Calculated properties

- cubic AgBC4N4 (P-43m), Cl(Ag) defect, 1 in every 4 substituted: DD-r2SCANH calculated widest gap near the Fermi level 6.916 eV, calculated gap between filled and empty levels 6.916 eV
- rhombohedral V2Ba3O8 (R-3m): HSE06 calculated widest gap near the Fermi level 5.442 eV, calculated gap between filled and empty levels 5.442 eV; vs measured: optical gap 4.0 eV (rhombohedral, fundamental absorption boundary, optical absorption)
- In3Ga2As2Sb3 (C2), N substituting for As (next to 4 In), 1 in 6: r2SCAN50 (remark: doubtful) calculated widest gap near the Fermi level 1.950 eV, calculated gap between filled and empty levels 1.950 eV
- 3R beta-CuCNS (R3m), Pt substituting for Cu, 1 in 8: PBEsol calculated widest gap near the Fermi level 1.742 eV; vs measured: CuCNS (β, R3m): optical gap 3.6 eV (p-type, absorption edge at 345 nm, diffuse reflectance)
- orthorhombic Sr2OI2 (Ibam): CAM-B3LYP calculated widest gap near the Fermi level 7.219 eV, calculated gap between filled and empty levels 7.219 eV
- tetragonal Cd3Mg2S4Te (I-4m2), Ag(Cd) defect (next to 4 S), 1 in every 15 substituted: r2SCAN+D3(BJ) calculated widest gap near the Fermi level 1.535 eV, calculated gap between filled and empty levels 0.000 eV
- tetragonal Ag2BeSiSe4 (I-4), Mn(Ag) defect (site 1 of 2), Mn doping level: 10%: r2SCANh (remark: doubtful: the moment doesn't fit the electron count, so bands are partly filled on this k-mesh) calculated widest gap near the Fermi level 2.212 eV, calculated gap between filled and empty levels 0.000 eV, net spin moment of the cell 4.25 μB, largest spin moment on one atom 4.148 μB
- monoclinic SnGe6Se3Te4 (Cm): r2SCANh calculated widest gap near the Fermi level 0.644 eV, calculated gap between filled and empty levels 0.644 eV
- triclinic AlGa5P2Sb4 (P1): HSE06 calculated widest gap near the Fermi level 1.316 eV, calculated gap between filled and empty levels 1.316 eV
- trigonal SrSbAsO6 (P312), F(i)^0 defect, cell size N_atoms = 27: HSE06 calculated widest gap near the Fermi level 2.650 eV, calculated gap between filled and empty levels 2.650 eV, net spin moment of the cell 1 μB, largest spin moment on one atom 0.517 μB
- tetragonal Hg4CdTe5 (I-4), Te(i)^0 defect, cell size N_atoms = 30: HSE06 calculated widest gap near the Fermi level 0.601 eV, calculated gap between filled and empty levels 0.601 eV; vs measured: undoped Hg0.8Cd0.2Te (alloy, F-43m): band gap 0.16 eV (298 K, optical absorption)
- monoclinic Tl5Nb2S4Br9 (C2/m), In(Tl) defect (6-fold site), 1 in every 10 substituted: r2SCAN calculated widest gap near the Fermi level 1.960 eV, calculated gap between filled and empty levels 1.960 eV
- orthorhombic Pb3O4 (Pbam), Be(O) defect (3-fold site), 1 in every 16 substituted: DSH calculated widest gap near the Fermi level 0.956 eV, calculated gap between filled and empty levels 0.956 eV; vs measured: undoped Pb3O4 (red lead, P42/mbc): band gap 2.25 eV
- monoclinic InMoO4 (P21/c), N(O) defect (site 1 of 4), 1 in every 32 substituted: r2SCAN (remark: doubtful) calculated widest gap near the Fermi level 1.646 eV
- orthorhombic Ba2SiO4: DD-r2SCANH calculated widest gap near the Fermi level 7.957 eV, calculated gap between filled and empty levels 7.957 eV
- monoclinic AlGaMgO4 (C2/m), Vac(O)^0 defect (next to 1 Al, 1 Ga and 2 Mg), cell size N_atoms = 42: HSE06 calculated widest gap near the Fermi level 4.196 eV, calculated gap between filled and empty levels 4.196 eV